Computed values

PBEsol + spin-orbit coupling + Landauer transport predicts that the (21-32) twin grain boundary in hcp hafnium (remark: the same calculation in r2SCAN missed its lab check; the boundary changed form in its last relaxation) has an AR of 2.34 fΩ m², a mean probability of electron backscattering at the interface of 54.7 % and a G/A (Landauer) of 0.2336 ×10¹⁵ S/m². rev-vdW-DF2 predicts that the surface reaction between AlH3Cl* and IrCl2* giving AlH2Cl* and IrHCl2* on iridium (111) (remark: this method puts whole depositions too far uphill; a bond is so stretched that an adsorbate may be little more than its pieces) has a ΔE_rxn (species adsorbed separately) of -0.10 eV. r2SCAN predicts that N on O's site in amorphous In-Ga oxide (In:Ga = 3:1) (charge -1, as a nitride ion, with N bonded to Ga at 1.89 Å, Ga at 1.94 Å, In at 2.13 Å, In at 2.18 Å) (remark: a learned potential made the glass) has a highest harmonic wavenumber of the defect with the host atoms frozen of 723 1/cm and a Bader charge q_Bader of that N of -1.58 e. HSE06-D3(BJ)//r²SCAN+rVV10 gives the ligand transfer F* + AlCl(CH3)2 → CH3* + AlFCl(CH3), which hands CH3 to a top Al atom (originally bonded to 3 O and 3 F) on fluorinated α-Al2O3(0001), with 15.3 F per nm² (1.37 nm² cell) (remark: r2SCAN+rVV10 missed its lab check on barriers; a surface atom is also pulled from its site; the product has a lower form) an overall activation energy with desorption included, taken as the largest climb from any state to a later one of 2.76 eV. r²SCAN+rVV10 gives PhSH adsorbed on Mo(110), with half a layer of O in threefold hollows (2×1) (coverage 0.89 per nm², intact) an E_def,surf of 0.15 eV, an energy cost of distorting the adsorbate from its free geometry to its adsorbed geometry of 0.03 eV, an interaction energy of the deformed adsorbate and surface of -1.57 eV and a non-local van der Waals contribution to the adsorption energy of -0.62 eV. HSE06 gives the Ga–H complex (Ga_Si–H_i) in Si (in its lowest form at each charge) an Ω_rel at q = 0 of 11.7 Å^3, a minimum dE_f/dε over defect orientations for biaxial tensile strain in the (001) plane, charge state 0 of -93 meV/%, an upper bound over defect orientations of the formation energy change per unit tensile biaxial strain in the (001) plane, defect charge 0 of -84 meV/%, a strain sensitivity of the defect formation energy under [110] uniaxial tensile stress, signed minimum over orientations (q = 0) of -55 meV/% and a rate of change of the formation energy with uniaxial-stress tensile strain along [110], q = 0, highest value over orientations of -32 meV/%. rev-vdW-DF2 gives cyclo[CH2CH2CH2CHCH2CH2CHCH] adsorbed on Al/Ir-terminated IrAl(110) (remark: this method missed its lab check) an energy of formation from CH4(g) and H2(g) of 6.29 eV. PBEsol (partly with r²SCAN force constants) + T-matrix and Boltzmann transport gives Ca on the Ga site (CaGa) in monoclinic Ga2O3 (octahedral Ga site, charge -1, no free-carrier scattering, 1e20 defects/cm³, averaged over directions) (remark: the same calculation in r2SCAN missed its lab check on dopants that give free carriers; the defect's scattering is probably a little low) a phonon thermal conductivity at 200 K of 23.8 W/m·K, a phonon thermal conductivity at 400 K of 11.2 W/m·K and a phonon thermal conductivity at 600 K of 7.44 W/m·K. a collision-limit estimate on PBE0-D3(BJ) gives the gas-phase reaction AlH2(SMe) → AlH2 + SMe (remark: not checked against measurements) an upper-bound log10 k(p→∞) at 200 °C, with k in s⁻¹ of -22.7, an upper-bound log10 k(p→∞) at 300 °C, with k in s⁻¹ of -15.7 and an upper-bound log10 k(p→∞) at 400 °C, with k in s⁻¹ of -10.7. transition-state theory on optB88-vdW//r²SCAN+rVV10 gives the reaction O-H* + Hf(MeCp)2Me(OMe) → O-Hf(MeCp)2Me* + MeOH (Hf(MeCp)2Me(OMe) = methoxo(methyl)bis(methylcyclopentadienyl)hafnium) at a full inhibitor layer of acetic acid (bound by AcOH + OH* → C2H3O2* + H2O; 3.4 per nm²) on amorphous SiO2 with 4.1 OH/nm² (1.45 nm² cell, gas at 10 Pa) (remark: not checked against measurements; a spectator ligand has slipped on or left its metal; from a constrained structure, not a true saddle; one patch of a glass that a learned potential made; the slab has a lower form; with estimated vibrations) a log10 of the net turnover frequency in s⁻¹ at 150 °C, neglecting competing reactions of -16.5, a log10 of the net turnover frequency in s⁻¹ at 250 °C, neglecting competing reactions of -14.3 and a log10 of the net turnover frequency in s⁻¹ at 350 °C, neglecting competing reactions of -12.8. DD-r²SCAN gives a substitutional Ag impurity (AgGe) in Ge (net spin 2 μB at charge -1 and 1 μB at charge -2) (remark: the spin is unsure; such values missed their lab check) an E_em^vert (e⁻ capture, initial q = -1) of 0.11 eV, a vertical photoionization energy for electron emission from charge state -2 of 0.24 eV, a vertical emission energy for radiative hole capture at charge state -2 of 0.46 eV and a vertical valence-band-to-defect transition energy, initial charge -1 of 0.60 eV. ωB97M-V//r²SCAN+rVV10 predicts that an inhibitor layer of chlorotrimethylsilane (bound by SiMe3Cl + H* → SiC3H9* + HCl) on amorphous HfO2 with 6.7 OH per nm² (1.19 nm² cell) (remark: r2SCAN+rVV10 missed its lab check on layers' densities and losses; one patch of a glass that a learned potential made) has a saturation uptake per unit area, until sites run out or further molecules gain over 0.5 eV less than the first of 3.3 molecules per nm². B3LYP-D4/C-PCM gives the third transition state in the aqueous cleavage of the Sn-O bond of Sn(OH)3-OSn(OH)3 (a cluster model of SnO2) by oxalic acid (3 further explicit waters, etchant at 1 mol/L, a path on which the metal first binds the new group; at this point: Sn-O forms) a tin–oxygen separation along the bond to the leaving group of 2.105 Å, an imaginary frequency magnitude of 63 1/cm, a Sn-O distance (forming bond) of 3.189 Å and an angle between the incoming and leaving groups at the reaction center of 54 °. optB88-vdW//rev-vdW-DF2 predicts that Al(CH3)3Cl(a) → Al(CH3)2Cl(a) + CH3(a), Al3Sc(111), Al/Sc termination (remark: the same calculation in rev-vdW-DF2 missed its lab check; an adsorbate has partly split) has an activation energy from the adsorbed reactant of 0.51 eV. LAK on r²SCAN geometries gives an O atom (bonded to 1 Ga and 2 Zn; to 2 Ga and 2 Zn without the defect; 1.71 Å from the defect) at an O vacancy (charge 0; the missing O was bonded to 1 Ga and 2 Zn; nearest metals Ga at 1.6 Å, Zn at 1.7 Å, Zn at 2.1 Å, Zn at 2.9 Å and Ga at 3.0 Å) in underdense amorphous InGaZnO4 of density 5.24 g/cm³ (remark: such values missed their lab check; a learned potential made the glass; includes a lasting rearrangement of the glass; the sign means little, as η is near 1) a ¹⁷O quadrupolar coupling constant C_Q of -4.01 MHz. r2SCAN predicts that a Ga atom (bonded to 5 O at 1.87 to 2.07 Å) in amorphous 5:1:3 indium-gallium-zinc oxide (defect-free, quenched sample 3) (remark: such values missed their lab check; a learned potential made the glass) has a ⁷¹Ga QCC (C_Q) of -11.0 MHz and an asymmetry parameter of the nuclear quadrupole interaction of 0.71.